| Compound | Space group | System | Theory | Superconducting critical temperature Tc with 0.1 added electrons per atom in r2SCAN [K] | Superconducting Tc from an anisotropic r2SCAN calculation with 0.1 extra electrons/atom [K] | Electron-phonon coupling strength calculated with r2SCAN for 0.1 added electrons per atom | r2SCAN logarithmically averaged phonon energy ħω_log with 0.1 added electrons per atom [meV] |
|---|---|---|---|---|---|---|---|
| yttrium sulfide Y2S3 | Pbcn | carriers: electrons, per-atom: 0.1 | r2SCAN | 0.7 | 0.9 | 0.41 | 14.9 |